Crystal; System; Functional; Remark; Result
CH(O)CH2CH2CHCHCH2CH2CH ring adsorbed on Ir(100); -; rev-vdW-DF2; some starts fell apart, so it may be short-lived; "total net Bader charge summed over the adsorbate atoms -0.62 e; ΔΦ upon adsorption (1 adsorbate per 1.19 nm²) -1.32 eV; highest harmonic vibrational frequency of the adsorbate 2983 1/cm"
Mo(PhEt)2 adsorbed on Mo(321) precovered with 5.4 CO per nm²; 1.67 nm² cell, PhEt: ethylbenzene; rev-vdW-DF2; an adsorbate's ring lies on the surface, and has nearly left its metal; "total net Bader charge summed over the adsorbate atoms -1.13 e; Δφ on adsorption -0.80 eV; highest harmonic vibrational frequency of the adsorbate 3121 1/cm"
atomic F adsorbed on Si-terminated C54-TiSi2(111) precovered with 15.4 F per nm²; 1.36 nm² surface supercell; rev-vdW-DF2; "the surface itself rearranges; the layer rearranges into a lower form than its reference; an adsorbed state may be short-lived; the layer has a lower arrangement that the search missed; may include a further rebuilding of the surface"; "total net Bader charge summed over the adsorbate atoms -0.85 e; Δφ on adsorption 0.11 eV; highest harmonic vibrational frequency of the adsorbate 525 1/cm"
CH3OH adsorbed on Ru(0001) precovered with 1.3 dmpd per nm²; 1.59 nm² cell, dmpd: 2,4-dimethylpentadienyl; rev-vdW-DF2; -; "total net Bader charge summed over the adsorbate atoms -0.03 e; Δφ on adsorption -0.25 eV; highest harmonic vibrational frequency of the adsorbate 3379 1/cm"
pyridine adsorbed on α-cristobalite SiO2(101) with 4.9 NH2 per nm²; non-dissociative adsorption, θ = 0.61 nm⁻²; r2SCAN+rVV10; the surface is metastable, as it has a lower form; "q_ads (Bader, net) 0.02 e; ΔE_vac on adsorption -0.14 eV"
Cu(CH3NC(CH2)NCH3) adsorbed on Al/Cu-terminated θ-CuAl2(101); -; rev-vdW-DF2; -; "total net Bader charge summed over the adsorbate atoms -2.28 e; ΔΦ upon adsorption (1 adsorbate per 1.41 nm²) -0.32 eV; highest harmonic vibrational frequency of the adsorbate 3207 1/cm"
CH3 on the Al-terminated (100) surface of RuAl precovered with 22.3 Ru/nm²; 1.07 nm² surface supercell; rev-vdW-DF2; "the surface itself rearranges; the layer rearranges into a lower form than its reference; the layer is metastable"; "total net Bader charge summed over the adsorbate atoms -0.27 e; Δφ on adsorption -0.21 eV; highest harmonic vibrational frequency of the adsorbate 3002 1/cm"
(CH3)2NNH2 on Rh(111) precovered with C5HF6O2 (hfac) at 1.3 per nm²; 1.57 nm² cell, hfac: hexafluoroacetylacetonate; rev-vdW-DF2; -; "total net Bader charge summed over the adsorbate atoms 0.39 e; Δφ on adsorption -0.82 eV; highest harmonic vibrational frequency of the adsorbate 3352 1/cm"
H adatom on the Si-terminated (011) facet of PtSi, with lattice parameters b < a < c and 3.8 CH2CHCH2 per nm² preadsorbed; 1.58 nm² surface supercell; rev-vdW-DF2; -; "total net Bader charge summed over the adsorbate atoms -0.63 e; Δφ on adsorption 0.16 eV; highest harmonic vibrational frequency of the adsorbate 2041 1/cm"
SiFCH3 adsorbed on Si-terminated HfSi(210) (axes b < c < a); -; rev-vdW-DF2; -; "total net Bader charge summed over the adsorbate atoms -0.44 e; ΔΦ upon adsorption (1 adsorbate per 1.07 nm²) -0.23 eV; highest harmonic vibrational frequency of the adsorbate 3033 1/cm"
pyridine adsorbed on bare monoclinic ZrO2(001); non-dissociative adsorption, θ = 0.93 nm⁻²; r2SCAN+rVV10; "the surface is metastable, as it has a lower form; a bond of the surface opens"; "q_ads (Bader, net) 0.08 e; ΔE_vac on adsorption -1.05 eV"
Al(N(CH3)2)Cp adsorbed on Al/Cu-terminated η2-CuAl(001) (axes b < c < a); -; rev-vdW-DF2; -; "total net Bader charge summed over the adsorbate atoms -0.01 e; ΔΦ upon adsorption (1 adsorbate per 1.23 nm²) -0.26 eV; highest harmonic vibrational frequency of the adsorbate 3137 1/cm"
H2O adsorbed on Ru/Si-terminated CsCl-type RuSi(110) precovered with 14.4 Si per nm²; 0.97 nm² surface supercell; rev-vdW-DF2; -; "total net Bader charge summed over the adsorbate atoms -0.04 e; Δφ on adsorption -0.17 eV; highest harmonic vibrational frequency of the adsorbate 3734 1/cm"
AlH3(N(CH3)3) adsorbed on Al-terminated Al3Ta(110) precovered with 7.2 Cl per nm²; 1.4 nm² surface supercell; rev-vdW-DF2; "the surface itself rearranges; an adsorbed state may be short-lived; the layer has a lower arrangement that the search missed; may include a further rebuilding of the surface"; "total net Bader charge summed over the adsorbate atoms 0.05 e; Δφ on adsorption -1.18 eV; highest harmonic vibrational frequency of the adsorbate 3078 1/cm"
TaCl5/aminated m-HfO2(001) (3.8 μ-NH2 and 3.8 μ-OH per nm²); non-dissociative adsorption, θ = 0.95 nm⁻²; r2SCAN+rVV10; "partly dissociated, with a bond stretched by over 18%; the surface is metastable, as it has a lower form"; "q_ads (Bader, net) -0.28 e; ΔE_vac on adsorption 1.57 eV"
N2 adsorbed on Al/Co-terminated CoAl(110) precovered with 5.5 Al(CH3) per nm²; 0.91 nm² cell; rev-vdW-DF2; -; "total net Bader charge summed over the adsorbate atoms -0.38 e; Δφ on adsorption 0.11 eV; highest harmonic vibrational frequency of the adsorbate 2074 1/cm"
atomic H adsorbed on Al/Ni-terminated NiAl(110) precovered with 10.7 H per nm²; 0.94 nm² cell; rev-vdW-DF2; -; "total net Bader charge summed over the adsorbate atoms -0.59 e; Δφ on adsorption 0.01 eV; highest harmonic vibrational frequency of the adsorbate 1365 1/cm"
Pt(MeCp)Me3 adsorbed on Si(100)-(2×1), with one NH2 and one H on each dimer, and every NH2 on the same side of the row; non-dissociative adsorption, θ = 0.85 nm⁻²; r2SCAN+rVV10; -; "q_ads (Bader, net) -0.01 e; ΔE_vac on adsorption -0.09 eV"
Pt(MeCp)Me3 adsorbed on Ge(100)-(2×1), with one OH and one H on each dimer, and every OH on the same side of the row; coverage 0.78 per nm², intact; r2SCAN+rVV10; -; "q_ads (Bader, net) 0.02 e; ΔE_vac on adsorption -0.17 eV"
SiMe2(NMe2)2 adsorbed on bare Pt(111); non-dissociative adsorption, θ = 0.94 nm⁻²; r2SCAN+rVV10; -; "q_ads (Bader, net) 0.39 e; ΔΦ -2.28 eV"
adsorbed H2 on RhAl(110) (mixed Al/Rh termination, H precoverage 13.8 nm⁻²); 1.01 nm² surface supercell; rev-vdW-DF2; -; "total net Bader charge summed over the adsorbate atoms 0.00 e; Δφ on adsorption -0.01 eV; highest harmonic vibrational frequency of the adsorbate 4279 1/cm"
NH2/GaP(110), clean surface; non-dissociative adsorption, θ = 0.80 nm⁻²; r2SCAN+rVV10; -; "q_ads (Bader, net) -0.50 e; ΔE_vac on adsorption -0.17 eV; absolute Hirshfeld spin moment of the adsorbate 0.07 μ_B"
trisilylamine adsorbed on fluorinated bixbyite In2O3(111), with 3.4 bridging F per nm²; non-dissociative adsorption, θ = 0.56 nm⁻²; r2SCAN+rVV10; "at best metastable, as a reacted form is lower in r2SCAN+rVV10; a bond of the surface opens"; "q_ads (Bader, net) 0.28 e; ΔE_vac on adsorption -0.23 eV"
SiH3Cl* on Si-terminated RhSi(011) (MnP prototype, b < a < c) at a preadsorbed Si coverage of 12.6 nm⁻²; 1.58 nm² surface supercell; rev-vdW-DF2; the search may have missed a lower arrangement of the layer; "total net Bader charge summed over the adsorbate atoms -0.05 e; Δφ on adsorption 0.01 eV; highest harmonic vibrational frequency of the adsorbate 2187 1/cm"